Computed values

LaAlO3 in non-crystalline form, reaction Al-O + H2 → Al-H + H-O of one molecule with one Al-O bond, at one 1.76 Å bond picked for a low transition state, with the attacked Al bonded to 4 O, and the leaving O to 1 Al and 3 La at angles of 84°, 123° and 131° to the bond, before the molecule comes by r2SCAN+rVV10 (remark: a learned potential made the glass) => atoms-in-molecules (AIM) charge on the Al undergoing attack 2.47 e, atoms-in-molecules (AIM) net charge of the leaving oxygen -1.55 e